With DFT (r2SCAN), we obtain for the Y_Zr defect in melt-quenched amorphous Zr33.33O66.67 (arithmetic mean over sites) (remark: the same calculation in HSE06 failed its lab check; a learned potential made the glass) a (0/-1) defect level above the top of the valence band of 0.31 eV.
Calculations on the Br_i defect in melt-quenched amorphous Si33.33O66.67 (arithmetic mean over sites) with DFT (r2SCAN) (remark: the same calculation in HSE06 failed its lab check; a learned potential made the glass) yield a (+1/0) defect level above the top of the valence band of 0.84 eV and a (0/-1) defect level above the top of the valence band of 3.04 eV.